Computed values

Formula & Symmetry & Method & Result & observed \\
\hline
hexagonal Ca6La6O3(BO3)8 & P-62m, No. 189 & r2SCAN meta-GGA & volumetric mass density 4.54 g/cm3; ΔE vs. competing phases 17 meV/atom; cohesive energy (E_coh) 6.73 eV per atom & - \\
B19 MgCd & - & r²SCAN, from the Fermi surface & average Drude plasma frequency 6.74 eV & - \\
orthorhombic CaPtSn & Pnma, No. 62 & r2SCAN meta-GGA & average volume per atom 22.4 Å^3/atom & - \\
tetragonal CuGaAl & P4mm, No. 99 & r2SCAN meta-GGA & volumetric mass density 5.82 g/cm3; ΔE vs. competing phases 64 meV/atom; cohesive energy (E_coh) 3.55 eV per atom; total density of states (TDOS) at EF 0.21 per eV per atom & - \\
tetragonal PbMgAu2S4 & I-4, No. 82 & r²SCAN+rVV10 & calculated energy gap 0.00 eV & - \\
orthorhombic GeTe & Pnma, No. 62 & r²SCAN+rVV10 & electron density-of-states effective mass 0.79 mₑ; minimum directional electron effective mass 0.09 mₑ; effective electron mass mn* in the direction of largest mass 1.98 mₑ; splitting between the lowest and next conduction bands at the conduction band minimum 1.99 eV; m*_DOS,h 0.52 mₑ; effective hole mass mh* along the direction of smallest mass 0.17 mₑ & GeTe (R3m): hole mass 0.3 m_e (2e+20 carriers per cm³, density-of-states) \\
tetragonal Al3Ge5Si2As2 & P-4m2, No. 115 & a learned potential, Reuss's bound at 300 K, on a structure that the potential relaxed and DFT didn't & Reuss bulk modulus at room temperature from a machine-learning interatomic potential 76.3 GPa & - \\
monoclinic Na2Tl2SiSe4 & C2/c, No. 15 & r2SCAN meta-GGA & optical permittivity ε_opt 5.87 & - \\